| Compound | Symmetry | System | Method | avg. NN distance r_NN [Å] | z_max − z_min of the slab's atomic positions [Å] | Shortest nearest-neighbor distance [Å] |
|---|---|---|---|---|---|---|
| SrAuZn3 | I4mm | (100) surface, 4.3 Å film | DFT (r2SCAN) | 2.648 | 2.572 | 2.523 |